Computed values

| crystal | symmetry | theory | formation energy [eV/atom] |
|---|---|---|---|
| Tl2CeO2F2 | I4/mmm, tetragonal | DFT (r2SCAN) | -2.5 |
| La2NiGe3 | Fmmm, orthorhombic | DFT (r2SCAN) | -0.9 |
| Sc3Co4As4 | Immm, orthorhombic | DFT (r2SCAN) | -0.8 |
| Ba3Ta2S8 | R-3m, rhombohedral | r2SCAN+rVV10 | -1.8 |